DFT results

compound	space group	system	method	remark	result
orthorhombic HFeO<sub>2</sub>	Pmn2<sub>1</sub>	Ga-for-Fe substitution, 1 in 8	HSE06	-	cell spin magnetic moment 7 μ_B; maximum site-projected spin moment 0.903 μ_B
RuCo<sub>2</sub>	-	(100)-cut slab, about 9 Å thick ({10-12} on the underlying hexagonal axes), with Al for the outermost Co	LDA	-	D(E) averaged from about 0.2 eV below to about 0.2 eV above E<sub>F</sub> 1.299 states/eV per atom; near-E<sub>F</sub> spin polarization -0.72 %; maximum site-projected spin moment 1.012 μ_B
β-tin-type indium antimonide(100) slab	-	5.8 Å film	PBEsol	-	E<sub>surf</sub> 0.27 J/m²
CaGe2O5	P-1	neutral O vacancy (site 2 of 5), 32-atom cell, from the pure elements	PBE	-	energy of formation 3.39 eV
FeBC	P63mc	(10-10) surface, 4.7 Å film	PET-OMat-S (machine-learned potential)	doubtful: the cells may differ in a second way, such as a distortion that only some of them made, so their differences needn't come from the stated change	E<sub>surf</sub> 1.62 J/m²
Cd5S3Se2	R3m	(11-20) surface, 4.3 Å film	MS2	-	electron affinity 3.79 eV
orthorhombic Pb<sub>3</sub>STe<sub>2</sub>	Fmmm	-	PBE0@PBE	-	calculated bandgap 1.19 eV
tetragonal Sr<sub>2</sub>TeSe	P4/mmm	-	PET-OMAD-S (machine-learned potential)	-	B<sub>0</sub> 36 GPa
MgZnO2	P3m1	(11-20) surface, 8.2 Å film	r2SCAN	-	E<sub>surf</sub> 1.35 J/m²
SnCdSSe	R3m	sheet, 2 layers	HSE06@PBE	-	calculated lowest direct bandgap 1.436 eV
anti-CdI2-type tantalum hemicarbide(11-20) slab	-	6.2 Å film	PBEsol	-	mean NN distance 2.114 Å; distance between the top and bottom atomic planes of the slab 4.571 Å; minimum nearest-neighbour distance 2.089 Å
TaB	Cmcm	neutral Ta vacancy, 28-atom cell, Ta-rich	SevenNet-0 (machine-learned potential)	-	energy of formation 3.53 eV